Simulation summary

HSE run on tetragonal PuGa [No. 123] (remark: not the ground state; doubtful: it includes the strain energy of another functional's geometry) finished: energy relative to the I4/mmm structure = 142.0 meV/atom
GFN1-xTB (tight binding) run on AgCu8 [C2/m] finished: energy relative to the I4/mmm structure = -21.30 meV/atom
WC run on tetragonal PdCu₂Si [No. 123] (remark: doubtful: it includes the strain energy of another functional's geometry) finished: energy relative to the I4/mmm structure = 17.80 meV/atom
optB88-vdW run on orthorhombic SrNi₂Ga₂ [No. 70] (remark: doubtful: it includes the strain energy of another functional's geometry) finished: energy relative to the I4/mmm structure = -15.66 meV/atom
RPA@r2SCAN run on hexagonal SnSe (tin selenide) [No. 186] (remark: doubtful: it includes the strain energy of another functional's geometry) finished: energy relative to the I4/mmm structure = 153.2 meV/atom